Simulation summary

Crystal & Symmetry & Method & Result \\
\hline
RbSbB$_{2}$O$_{6}$ & Pmn2$_{1}$ & DFT-r2SCAN & 2p orbital population per B atom (occupied states) 1.1; band center ε_2p − E$_{VBM}$ of occupied B states -4.88 eV; 2p orbital population per O atom (occupied states) 5.0; band center ε_2p − E$_{VBM}$ of occupied O states -2.82 eV \\
RhY$_{4}$SeS$_{2}$ & P2/m & DFT-r2SCAN & 4d orbital population per Y atom (occupied states) 2.0; 4d orbital population per Rh atom (occupied states) 8.5; centre of gravity of the occupied Rh 4d states with respect to the Fermi energy -2.51 eV; 4p orbital population per Se atom (occupied states) 4.6; centre of gravity of the occupied Se 4p states with respect to the Fermi energy -4.80 eV; 3p orbital population per S atom (occupied states) 4.7 \\
Sn$_{3}$Ga$_{2}$Y$_{3}$ & Cmcm & DFT-r2SCAN & 4d orbital population per Y atom (occupied states) 2.2; centre of gravity of the occupied Y 4d states with respect to the Fermi energy -2.32 eV; 4s orbital population per Ga atom (occupied states) 1.2; centre of gravity of the occupied Ga 4s states with respect to the Fermi energy -6.27 eV; 4p orbital population per Ga atom (occupied states) 2.1; centre of gravity of the occupied Ga 4p states with respect to the Fermi energy -3.00 eV \\
IrCuZn2 & Cmmm & DFT-r2SCAN & 5d orbital population per Ir atom (occupied states) 8.5; centre of gravity of the occupied Ir 5d states with respect to the Fermi energy -2.78 eV; 3d orbital population per Cu atom (occupied states) 9.8; centre of gravity of the occupied Cu 3d states with respect to the Fermi energy -3.29 eV; 3d orbital population per Zn atom (occupied states) 10; centre of gravity of the occupied Zn 3d states with respect to the Fermi energy -7.53 eV \\
Np$_{3}$YCs$_{4}$S$_{8}$ & R-3m & r2SCAN+rVV10 & 5p orbital population per Cs atom (occupied states) 6.0; band center ε_5p − E$_{VBM}$ of occupied Cs states -9.82 eV; 4d orbital population per Y atom (occupied states) 1.7; 6d orbital population per Np atom (occupied states) 1.9; 5f orbital population per Np atom (occupied states) 4.2; band center ε_5f − E$_{VBM}$ of occupied Np states -0.67 eV \\
Sc2CoRh & Fm-3m & DFT-r2SCAN & 3d orbital population per Sc atom (occupied states) 1.9; centre of gravity of the occupied Sc 3d states with respect to the Fermi energy -2.09 eV; 3d orbital population per Co atom (occupied states) 7.9; centre of gravity of the occupied Co 3d states with respect to the Fermi energy -1.72 eV; 4d orbital population per Rh atom (occupied states) 8.4; centre of gravity of the occupied Rh 4d states with respect to the Fermi energy -2.83 eV \\
YPoI & Pmmn & r2SCAN+rVV10 & 4d orbital population per Y atom (occupied states) 1.8; 6p orbital population per Po atom (occupied states) 4.5; band center ε_6p − E$_{VBM}$ of occupied Po states -1.86 eV; 5p orbital population per I atom (occupied states) 5.3; band center ε_5p − E$_{VBM}$ of occupied I states -2.63 eV \\
FeB$_{2}$ & P6$_{3}$/mmc & DFT-r2SCAN & 3d orbital population per Fe atom (occupied states) 6.8; centre of gravity of the occupied Fe 3d states with respect to the Fermi energy -2.82 eV; 2p orbital population per B atom (occupied states) 2.5; centre of gravity of the occupied B 2p states with respect to the Fermi energy -5.37 eV \\
Ga$_{3}$Ni$_{4}$Ba$_{2}$Ge & P-4m2 & DFT-r2SCAN & 5p orbital population per Ba atom (occupied states) 5.9; centre of gravity of the occupied Ba 5p states with respect to the Fermi energy -13.27 eV; 3d orbital population per Ni atom (occupied states) 8.9; centre of gravity of the occupied Ni 3d states with respect to the Fermi energy -1.68 eV; 4s orbital population per Ga atom (occupied states) 1.5; centre of gravity of the occupied Ga 4s states with respect to the Fermi energy -6.28 eV \\
InScBa$_{2}$O$_{6}$ & Fm-3m & DFT-r2SCAN & 5p orbital population per Ba atom (occupied states) 5.9; centre of gravity of the occupied Ba 5p states with respect to the Fermi energy -10.45 eV; 3d orbital population per Sc atom (occupied states) 1.3; centre of gravity of the occupied Sc 3d states with respect to the Fermi energy -2.13 eV; 5s orbital population per In atom (occupied states) 0.5; centre of gravity of the occupied In 5s states with respect to the Fermi energy -4.69 eV \\
PtTl$_{2}$I$_{4}$Br$_{2}$ & C2/m & r2SCAN+rVV10 & 6s orbital population per Tl atom (occupied states) 2.0; band center ε_6s − E$_{VBM}$ of occupied Tl states -3.99 eV; 6p orbital population per Tl atom (occupied states) 0.9; 5d orbital population per Pt atom (occupied states) 8.5; band center ε_5d − E$_{VBM}$ of occupied Pt states -3.72 eV; 5p orbital population per I atom (occupied states) 5.1 \\
C$_{34}$H$_{26}$Co$_{2}$N$_{8}$O$_{10}$ & P-1 & r2SCAN+rVV10 & 2p orbital population per N atom (occupied states) 3.3; band center ε_2p − E$_{VBM}$ of occupied N states -5.96 eV; 1s orbital population per H atom (occupied states) 0.6; band center ε_1s − E$_{VBM}$ of occupied H states -7.14 eV \\
Rh$_{7}$Hf$_{4}$Si$_{6}$ & Im-3m & DFT-r2SCAN & 5d orbital population per Hf atom (occupied states) 3.0; centre of gravity of the occupied Hf 5d states with respect to the Fermi energy -3.66 eV; 4d orbital population per Rh atom (occupied states) 8.3; centre of gravity of the occupied Rh 4d states with respect to the Fermi energy -3.87 eV; 3p orbital population per Si atom (occupied states) 2.9; centre of gravity of the occupied Si 3p states with respect to the Fermi energy -4.44 eV \\
Gd3Ag2Al7 & R-3m & DFT-r2SCAN & 5d orbital population per Gd atom (occupied states) 2.3; centre of gravity of the occupied Gd 5d states with respect to the Fermi energy -2.00 eV; 4f orbital population per Gd atom (occupied states) 7.0; centre of gravity of the occupied Gd 4f states with respect to the Fermi energy -5.26 eV; 4d orbital population per Ag atom (occupied states) 9.7; centre of gravity of the occupied Ag 4d states with respect to the Fermi energy -5.91 eV \\
Sr$_{5}$As$_{2}$OS & P4/mmm & r2SCAN+rVV10 & 4s orbital population per As atom (occupied states) 1.8; band center ε_4s − E$_{VBM}$ of occupied As states -9.14 eV; 4p orbital population per As atom (occupied states) 5.0; band center ε_4p − E$_{VBM}$ of occupied As states -1.09 eV; 2p orbital population per O atom (occupied states) 5.4; band center ε_2p − E$_{VBM}$ of occupied O states -3.40 eV \\
Al$_{4}$Ag$_{8}$Y & I4/mmm & DFT-r2SCAN & 4d orbital population per Y atom (occupied states) 2.1; centre of gravity of the occupied Y 4d states with respect to the Fermi energy -2.27 eV; 4d orbital population per Ag atom (occupied states) 9.8; centre of gravity of the occupied Ag 4d states with respect to the Fermi energy -5.38 eV; 3p orbital population per Al atom (occupied states) 2.7; centre of gravity of the occupied Al 3p states with respect to the Fermi energy -3.53 eV \\